Calculated properties

When Mn2FeCrO6 (R3, no. 146) (transition: Curie) is calculated with r²SCAN linear response, Monte Carlo, the Curie point from linear-response theory is 623 K.